First-principles data

Compound	Symmetry	Method	Hole effective mass m_h* harmonically averaged over directions [m_0]
Sn3ZnSeTe3	Amm2	TASK	0.114